DFT results

r²SCAN predicts that the (001) surface of CaBe5P4 (P21/c) has a surface formation energy of 0.50 J m⁻². HSE gives Ac4 F8 Hf3 Ni4 Sn4 (P-3m1) a mean atomic volume of 18.6 Å³/atom. r2SCAN+U gives Cl7 Fe2 Fr1 (P2/c) a maximum local magnetic moment of 3.98 μ_B, a magnetisation μ_0M of 0.00 T and an energy of the lowest non-ferromagnetic order relative to the ferromagnetic state of -2 meV per magnetic atom. r2SCAN+rVV10 gives Bi1 Ge1 Te3 (P-31m) a mean atomic volume of 34.0 Å³/atom. r²SCAN gives As2 Cd1 Rb1 Ti1 (Pmmn) a maximum local magnetic moment of 0.34 μ_B, a magnetisation μ_0M of 0.00 T and an energy of the lowest non-ferromagnetic order relative to the ferromagnetic state of -5 meV per magnetic atom. r2SCAN+U predicts that Cu3 O2 (I41/amd) has an energy of the lowest non-altermagnetic order relative to the lowest altermagnetic order of -2.8 meV per magnetic atom. r2SCANh predicts that iron phosphate (P-1) has a magnetic moment per atom of 0.00 Bohr magnetons per atom. r²SCAN gives Ba1 Fe1 Te3 (P21/c) a mean atomic volume of 32.8 Å³/atom. r2SCAN+rVV10 predicts that Co6 Ni3 S8 (R3m) has a mean atomic volume of 13.8 Å³/atom. r2SCAN+rVV10 gives Fe1 Ta2 Te6 (C2/m) a D_calc of 7.30 g/cc, an energy above the convex hull of competing phases of 138 meV per atom, an energy of cohesion of 4.26 eV atom⁻¹ and a density of states at the Fermi energy of 0.19 per eV per atom. r²SCAN gives Co2Rh4Be2Al3 (I4/mmm) (remark: the magnetic order is undecided) a maximum local magnetic moment of 1.96 μ_B, a magnetisation μ_0M of 0.33 T, a spin polarization ratio at the Fermi energy (absolute value) of 42 % and an energy of the lowest non-ferromagnetic order relative to the ferromagnetic state of 2 meV per magnetic atom. r²SCAN gives Ba1 Cd1 O2(001) surface (P4/mmm) (remark: perhaps lowered by a distortion) a surface formation energy of 0.71 J m⁻². r2SCAN+U predicts that Cu2 Ge1 Mn1 O4 (C222) has a mean atomic volume of 14.6 Å³/atom. r²SCAN gives orthorhombic dimanganese boride an incompressibility of 222 GPa. r2SCAN+rVV10 predicts that Fe2AuAs (P4/mmm) has a maximum local magnetic moment of 3.04 μ_B, a magnetisation μ_0M of 0.00 T, a spin polarization ratio at the Fermi energy (absolute value) of 0.00 % and an energy of the lowest non-ferromagnetic order relative to the ferromagnetic state of -15 meV per magnetic atom. HSE gives alpha-manganese orthogermanate a formation energy from the elements of -1.89 eV atom⁻¹. r²SCAN gives Al2 C2 Ca1(01-11) surface (P-3m1) a surface formation energy of 1.29 J m⁻². r2SCAN+rVV10 gives Ga2 S1 Se2 (Cc) a theoretical smallest direct gap of 2.15 eV. PBEsol+DMFT at 600 K with U = 4 eV and a fixed double counting predicts that Ta2FeB2 (P4/mbm) (u: 4.0, double counting: fixed, bands: pbesol, kelvin: 600) has a minimum of the magnetic-ion character at the VBM and at the CBM (DMFT, 0 if gapless or if the gap is set by a wide band) of 0.00 %. r²SCAN predicts that Al1 Ga3 O6 (P21/c) has a magnetic moment per atom of 0.00 Bohr magnetons per atom. r²SCAN predicts that Cu5 O4 Sc1 (P-3m1) has a magnetic moment per atom of 0.00 Bohr magnetons per atom. r2SCAN+rVV10 predicts that Al1 H1 Li1 O1 (P3) has a mean atomic volume of 9.1 Å³/atom. r2SCAN+rVV10 gives Bi2 Mg9 Te6 (I213) a magnetic moment per atom of 0.00 Bohr magnetons per atom. Experimentally, SmFeO3 (Pnma) has a saturation magnetisation of 0.008394 T (weak ferromagnetism of canted antiferromagnet). r²SCAN predicts that samarium orthoferrite (R3c) (remark: 4f moments left out) has a maximum local magnetic moment of 3.77 μ_B, a magnetisation μ_0M of 0.00 T and an energy of the lowest non-ferromagnetic order relative to the ferromagnetic state of -315 meV per magnetic atom.